Computed values

Q: What does r2SCAN give for V_O near the SiO2/4H-SiC interface, polar (0001) and (000-1) faces (0.4 Å into the amorphous SiO2 from interface 2, the C face, (000-1), of 4H-SiC against SiO2, total charge 0, reaction: Si-C + H2O → Si-OH + H-C) (remark: one path at one site in one model; the top is that of the reactants' approach, before the bond breaks; not checked against measurements)?
A: The forward barrier is 0.22 eV and the reverse barrier is 3.13 eV.

Q: What does r2SCAN give for vacant O site near the junction of SiO2 with the (001) surface of Si (0.1 Å into the Si from interface 1, total charge +1, reaction: Si-H-Si → Si-Si + H on a nearby anion) (remark: one path at one site in one model; more than one step, with one saddle converged; not checked against measurements)?
A: The forward barrier is 1.39 eV.

Q: What does r2SCAN give for a Ge dangling bond (backed by three Ge) near the interface of GeO2 on Ge(110) (0.9 Å into the Ge from interface 1, total charge 0, reaction: Ge• + H2 → Ge-H + H) (remark: one path at one site in one model; the released atom ends up bonded, not free; may include a change elsewhere in the stack; not checked against measurements)?
A: The forward barrier is 0.78 eV, the reverse barrier is 0.66 eV and the reaction energy (final less initial state) is 0.12 eV.

Q: What does HSE06+D3(BJ) give for an O dangling bond (backed by one Hf) near the interface of amorphous HfO2 on monolayer WSe2 (1.2 Å into the amorphous HfO2 from interface 1, total charge 0, reaction: O-H → bare O + H on a nearby anion) (remark: one path at one site in one model; not checked against measurements)?
A: The forward barrier is 1.72 eV.

Q: What does HSE06+D3(BJ) give for a regular Al-Sn bond near the interface of amorphous Al2O3 on SnO(001) (0.7 Å into the SnO from interface 1, total charge 0, reaction: Al-Sn + HCl → Al-Cl + H-Sn) (remark: one path at one site in one model; not checked against measurements)?
A: The forward barrier is 1.17 eV, the reverse barrier is 0.82 eV and the reaction energy (final less initial state) is 0.35 eV.

Task: estimate the RPBE result for a threefold-coordinated Ga with a dangling bond, bonded to two As and one O, near the interface of Al2O3 on the cation-terminated In0.5Ga0.5As(001) surface (0.5 Å into the In0.5Ga0.5As from interface 2, the lower cation-terminated (001) face of In0.5Ga0.5As against Al2O3, total charge 0, reaction: among the atoms of Ga-H + H′2, a step that breaks In-H and H-H and forms Ga-H, In-O and H-H) (remark: one path at one site in one model; a more direct path may be much lower; the reactants have a lower arrangement; not checked against measurements).
Answer: forward barrier 0.36 eV

Q: What does HISS give for an O vacancy close to the SiO2/GaN interface for the two polar orientations of GaN (1.1 Å into the amorphous SiO2 from interface 2, the N face, (000-1), of GaN against SiO2, total charge 0, reaction: Si-Si + H2O → Si-OH + H-Si) (remark: one path at one site in one model; the bonds that change differ from those named; not checked against measurements)?
A: The forward barrier is 2.28 eV, the reverse barrier is 2.01 eV and the reaction energy (final less initial state) is 0.26 eV.

Task: estimate the LC-ωPBE result for Si dangling bond with mixed Ge/O/Si backbonding near the interface of a HfO2/SiO2 stack on Si0.5Ge0.5(001) pseudomorphic to Si (0.7 Å into the Si0.5Ge0.5 from interface 1, the upper (001) face of Si0.5Ge0.5 against SiO2, total charge 0, reaction: among the atoms of Si• + H2S, a step that breaks Ge-Si, Hf-S and S-H and forms Si-H and Si-S) (remark: one path at one site in one model; a more direct path may be much lower; not checked against measurements).
Answer: forward barrier 2.04 eV and reverse barrier 1.68 eV

Q: What does HSE06 give for an O vacancy near the interface of HfO2 on Ge(001) (1.2 Å into the amorphous HfO2 from interface 1, the upper (001) face of Ge against HfO2, total charge +1, reaction: H in the O vacancy → the vacancy + H on a nearby anion) (remark: one path at one site in one model; not checked against measurements)?
A: The forward barrier is 0.32 eV.

Task: estimate the HSE06 result for a N3≡Si• dangling bond near the Si3N4/Al0.25Ga0.75N polar-face interfaces (5.1 Å into the amorphous Si3N4 from interface 2, the N face, (000-1), of Al0.25Ga0.75N against Si3N4, total charge 0, reaction: among the atoms of Si-H + NH3, a step that breaks Si-H, Si-H and N-H and forms Si-H, Si-H and H-N) (remark: one path at one site in one model; a more direct path may be much lower; not checked against measurements).
Answer: forward barrier 1.87 eV and reverse barrier 1.87 eV

Q: What does HISS give for a regular Ge-O bond near the interface of Al2O3 on Ge(001) (0.1 Å into the amorphous Al2O3 from interface 1, the upper (001) face of Ge against Al2O3, total charge 0, reaction: Ge-O + H2 → Ge-H + H-O) (remark: one path at one site in one model; not checked against measurements)?
A: The forward barrier is 0.56 eV, the reverse barrier is 0.71 eV and the reaction energy (final less initial state) is -0.16 eV.

Task: estimate the HSE06 result for an O vacancy near the interface of orthorhombic Hf0.5Zr0.5O2(100) on amorphous SiO2 (1.8 Å into the orthorhombic Hf0.5Zr0.5O2 from interface 1, total charge +2, reaction: H in the O vacancy + H on a nearby anion → the vacancy + H2) (remark: one path at one site in one model; may include a change elsewhere in the stack; the reactants have a lower arrangement; not checked against measurements).
Answer: forward barrier 0.34 eV

Q: What does r2SCAN give for a Si dangling bond (backed by three Si) near the interface of HfSiO4 on Si(001) (0.6 Å into the Si from interface 1, the upper (001) face of Si against HfSiO4, total charge 0, reaction: Si-H → bare Si + H on a nearby anion) (remark: one path at one site in one model; the same calculation in HSE06 missed its lab check)?
A: The forward barrier is 1.90 eV.